methylated a-SiO2 slab modeling SiOCH, bearing 2.8 Si-CH3 groups and 1.4 OH groups per nm², reaction O-H* + Si2H6 → O-SiH2(SiH3)* + H2, lateral cell area 1.45 nm², under 10 Pa of gas by transition-state theory on HSE06-D3(BJ)//r2SCAN+rVV10 (remark: r2SCAN+rVV10 missed its lab check on sticking probabilities; one patch of a glass that a learned potential made; the slab may have a lower form) -> k_B T² d ln k/dT for the reaction from the adsorbed state at 250 °C 1.55 eV, log10[k(250 °C)/s⁻¹] for the adsorbed precursor state reacting -3.5, log10 of the back-reaction rate constant in s⁻¹ at 250 °C -11.0, log10 of the reactive sticking coefficient at 250 °C -14.3